Simulation summary

The V(As) (q = 0) defect (site 2 of 7) in Ga3In4As7 (#1) (28-atom cell, from the pure elements) was studied in r2SCAN+D3(BJ) (remark: doubtful: it includes the strain energy of another functional's geometry), where its E_f equals 3.22 eV.
The Pb(i) (q = 0) defect in CdPb4S5 (#71) (30-atom cell, from the pure elements) was studied in r2SCAN, where its E_f equals 2.23 eV.
A neutral Ga vacancy in CrRh6Ga (P4/mmm) (32-atom cell, from the pure elements) was studied in PET-OMat-S (machine-learned potential), where its E_f equals 3.13 eV.
A neutral H interstitial in Ta3W (R-3m) (32-atom cell, W-rich) was studied in r2SCAN, where its E_f equals -0.25 eV.
Within r2SCAN, the Zn(Sn) (q = 0) defect in Sn2ZnMg3O8 (#44) (28-atom cell, from the pure elements) is found to have an E_f of 4.56 eV.
Within MS-B86bl, a neutral Ti-on-Zn antisite in Zn2TiO4 (Fd-3m) (28-atom cell, from the pure elements) (remark: doubtful: it includes the strain energy of another functional's geometry) is found to have an E_f of -1.76 eV.
Within r2SCAN, the H(i) (q = 0) defect in La3GeN (#12) (30-atom cell, from the pure elements) is found to have an E_f of -0.24 eV.
Within PET-MAD-S 1.6 (machine-learned potential), the Au(S) (q = 0) defect in ZnAuRbS2 (#67) (30-atom cell, from the pure elements) is found to have an E_f of 2.71 eV.
The V(Ge) (q = 0) defect (next to 3 Si and 1 Sn) in SnGe3Si (#8) (30-atom cell, from the pure elements) was studied in vdW-DF3-opt2 (remark: doubtful: it includes the strain energy of another functional's geometry), where its E_f equals 1.03 eV.
Within vdW-DF2, the K(i) (q = 0) defect in Mo2FeKO8 (#164) (36-atom cell, from the pure elements) (remark: doubtful: it includes the strain energy of another functional's geometry) is found to have an E_f of -2.90 eV.
Within r2SCAN, the V(P) (q = 0) defect (site 2 of 2) in Ga8P3As5 (#3) (32-atom cell, from the pure elements) is found to have an E_f of 3.85 eV.
The Zr(Al) (q = 0) defect in AlZnPd4Zr2 (#164) (72-atom cell, from the pure elements) was studied in PBEsol (remark: doubtful), where its E_f equals 1.32 eV.
The V(Au) (q = 0) defect in AuPtTi6 (#200) (32-atom cell, from the pure elements) was studied in AM05 (remark: doubtful: it includes the strain energy of another functional's geometry), where its E_f equals 4.47 eV.
The V(W) (q = 0) defect (site 5 of 5) in MoW5N6 (#156) (48-atom cell, from the pure elements) was studied in PBEsol, where its E_f equals 1.85 eV.
Within MACE-MPA-0 (machine-learned potential), the V(Al) (q = 0) defect (site 2 of 2) in Al3Sc4N7 (#12) (42-atom cell, from the pure elements) is found to have an E_f of 6.05 eV.
A neutral Ag-on-Pd antisite in Pd3Au3Ag (P63/m) (28-atom cell, from the pure elements) was studied in PBEsol, where its E_f equals -0.16 eV.
The v(W) (q = 0) defect (next to 3 Hf, 12 V and 1 W) in W3V8Hf (#156) (36-atom cell, from the pure elements) was studied in HSE06 (remark: doubtful: it includes the strain energy of another functional's geometry), where its E_f equals 6.70 eV.
The V(Sb) (q = 0) defect (site 7 of 7) in Ga4In3Sb7 (#1) (28-atom cell, from the pure elements) was studied in LDA (remark: doubtful: it includes the strain energy of another functional's geometry), where its E_f equals 2.82 eV.
The Zr(Bi) (q = 0) defect in Zr4ZnC2Bi (#187) (32-atom cell, from the pure elements) was studied in HSE06 (remark: doubtful: it includes the strain energy of another functional's geometry), where its E_f equals 1.38 eV.
Within PBEsol, the As(In) (q = 0) defect (next to 4 P) in GaIn4P4As (#119) (30-atom cell, from the pure elements) is found to have an E_f of 1.89 eV.
The Hf(Co) (q = 0) defect in InPtCoHf (#160) (32-atom cell, from the pure elements) was studied in PET-OMat-S (machine-learned potential), where its E_f equals 1.45 eV.
Within r2SCAN+D3(BJ)-ATM, the V(W) (q = 0) defect in CuWTi2 (#123) (32-atom cell, from the pure elements) is found to have an E_f of 2.10 eV.
The V(Cd) (q = 0) defect (site 6 of 6) in Cd6MgSe6Te (#160) (42-atom cell, from the pure elements) was studied in r2SCAN, where its E_f equals 3.95 eV.
The Se(Sb) (q = 0) defect (site 1 of 2) in K2Sb2SeTe3 (#1) (32-atom cell, from the pure elements) was studied in HSE06 (remark: doubtful: it includes the strain energy of another functional's geometry), where its E_f equals 1.40 eV.